{"compound": "Zr2Pd9Al", "space_group": "P4/mmm", "system": "Hf substituting for Zr, 1 in 4", "method": "PET-OMAD-S (machine-learned potential)", "ΔE_sub [eV]": -0.15}
{"compound": "Ga8 N1 P7", "space_group": "R3", "system": "neutral gallium monovacancy (site 4 of 4), 32-atom supercell", "method": "r2SCAN meta-GGA", "theoretical largest gap near E_F [eV]": 0.488, "theoretical highest occupied to lowest unoccupied eigenvalue gap [eV]": 0.000}
{"compound": "Al3 Ga1 In2 Sb6", "space_group": "P2", "system": "magnesium-on-indium substitution, 1 out of 4", "method": "r2SCAN+D3(BJ)", "theoretical largest gap near E_F [eV]": 0.884, "theoretical highest occupied to lowest unoccupied eigenvalue gap [eV]": 0.000}
{"compound": "Ga3 Mg1 Ni4", "space_group": "R-3m", "method": "HSE06 hybrid DFT", "N(E) within ~0.4 eV of E_F [states/eV per atom]": 0.295}